Computed values

According to WC, the (001) surface of SC16 GaAs (Pa-3) (3.5 Å film) has a calculated band gap of 1.72 eV. Experiment gives bulk GaAs (zincblende, F-43m) a band gap of 1.43 eV.
According to DFT-r2SCAN, Al2InZn2 (I4/mmm) has a lattice constant a of 3.982 Å, a lattice constant c of 11.55 Å, a density of 5.432 g/cm³, a mean distance to the nearest neighbour of 2.623 Å and a shortest distance between two atoms of 2.421 Å.
At the DFT-HSE06 level, the alpha-gallium oxide (11-20) surface (R-3c) (5.0 Å thick film) shows an ionization potential of 7.96 eV.
At the DFT-r2SCAN level, Bi2YLa3Sb2 (Cmmm) shows a density of states within about 0.4 eV of the Fermi level of 0.122 states/eV per atom and an energy of mixing from La3YSb4 and La3YBi4 in the Cmmm structure of 4.881 meV/atom.
According to SCAN, Mg4Rh2IrAu (C2/m) has a density of states within about 0.4 eV of the Fermi level of 0.353 states/eV per atom.
At the DFT-PBEsol level, Au6Mg (P4/mmm) shows a density of states within about 0.4 eV of the Fermi level of 0.279 states/eV per atom.
At the DFT-PBEsol level, Rh5CoMo2 (Amm2) shows a calculated band gap of 0.00 eV.
At the HISS level, the AgYOSe (11-20) surface (R-3m) (3.9 Å thick film) (remark: doubtful: it includes the strain energy of another functional's geometry) shows a surface energy of 0.57 J/m².
According to DFT-r2SCAN, substitutional Ga on the Al site in Al2Zr2Si2C5 (R-3m) (Ga doping level: 25%) has a density of states within about 0.4 eV of the Fermi level of 0.127 states/eV per atom.
According to DFT-PBEsol, the (100) surface of ScCo4Sb2 (P42/mnm) (3.6 Å film) has a net magnetic moment of 0.89 μB per atom.
At the DFT-PBEsol level, Sc4CSe2S (Cmmm) shows a formation energy of -1.51 eV per atom.
At the PET-OMat-S (machine-learned potential) level, the (10-10) surface of Sc6ZnTe2 (P-62m) (13.3 Å film) shows a surface energy of 0.76 J/m².
According to r2SCAN+SOC, substitutional Li on the Al site in tetragonal AlPt3 (P4/mbm) (site fraction 1/8) has a density of states within about 0.4 eV of the Fermi level of 0.558 states/eV per atom.
At the DFT-HSE06 level, Y4Lu4C3N (C2/m) shows a volume of 21.4 Å³ per atom.
At the DFT-r2SCAN level, a neutral vacancy on the Y sublattice in monoclinic YKRb2F6 (vs. pure elements, 40 atoms/cell) (remark: doubtful: it includes the strain energy of another functional's geometry) shows a formation energy of 19.46 eV.
According to DFT-r2SCAN, AgCuAu2Sn2 (Cmme) has a formation energy of -0.05 eV per atom.
According to MS-PBEl, substitutional Sb on the Bi site in Bi2SnGa2 (I4/mmm) (site fraction 1/10) (remark: doubtful: it includes the strain energy of another functional's geometry) has a substitution energy of 0.03 eV.
At the DFT-r2SCAN level, a neutral V-on-Si antisite in V6AuSi (Pm-3) (32-atom cell, from the pure elements) shows a formation energy of 1.50 eV.
At the evGW@r2SCAN level, substitutional Ge on the Sb site in AuK2Sb (Cmcm) (site fraction 1/8) (remark: doubtful) shows a calculated widest gap near the Fermi level of 0.925 eV.
According to DFT-r2SCAN, the IrTiSr (100) surface (P4/nmm) (4.3 Å thick film) has a surface energy of 1.10 J/m².
At the HSE06+D3(BJ) level, As substituting for Se (site 1 of 2) in Ga2SeS (Pmn21) (1 in 8) (remark: doubtful) shows a net spin moment of the cell of 0.500 μB and a largest spin moment on one atom of 0.133 μB.
At the DFT (LDA) level, the SnCo2Ti (110) surface (P4/mmm) (4.3 Å thick film) (remark: doubtful: it includes the strain energy of another functional's geometry) shows a surface energy of 1.39 J/m².
At the r2SCAN+D3(BJ) level, neutral P on the Ga site (site 4 of 5) in AlGa5NP5 (Pm) (vs. pure elements, 24 atoms/cell) shows a formation energy of 2.76 eV.
At the r2SCAN-L level, the Cs2SiH2F4 (010) surface (C2/m) (11.8 Å thick film) shows a calculated band gap of 4.38 eV.
According to OFR2, lanthanum lutetium oxide (R-3) has a formation energy of -3.56 eV per atom.
At the DFT-r2SCAN level, KRb2P (Cmcm) shows a volume of 38.4 Å³ per atom.
According to DFT-HSE06, the BiRh6Mg5 (010) surface (Cmmm) (6.6 Å thick film) (remark: doubtful: it includes the strain energy of another functional's geometry) has a surface energy of 1.76 J/m².
According to DFT-PBEsol, GaInSSe (Pmn2_1) has a bulk modulus of 32 GPa.
At the DFT-r2SCAN level, substitutional Cr on the Ni site in delta-Ni2Al3 (site fraction 1/12) shows a density of states within about 0.4 eV of the Fermi level of 0.288 states/eV per atom, a spin polarisation near the Fermi level of -1.51 %, a net spin moment of the cell of 3.587 μB and a largest spin moment on one atom of 3.247 μB.
At the DFT-r2SCAN level, the (11-20) surface of CsNaHgF6 (P312) (11.8 Å film) (remark: doubtful: the cells may differ in a second way, such as a distortion that only some of them made, so their differences needn't come from the stated change) shows a calculated band gap of 0.15 eV.
At the DFT-r2SCAN level, a neutral Sc-on-Si antisite (next to 6 Sc and 3 Zr) in ScZrSi (P-62m) (27-atom cell, from the pure elements) shows a formation energy of 3.73 eV.
At the DFT-r2SCAN level, substitutional Zr on the Ta site (site 1 of 4) in Mo3Ta5 (I4mm) (site fraction 1/20) shows a lattice constant a of 4.561 Å, a lattice constant c of 13.16 Å, a mean distance from the doped site to its 14 nearest neighbours of 3.027 Å and a change in volume per atom of 0.647 %.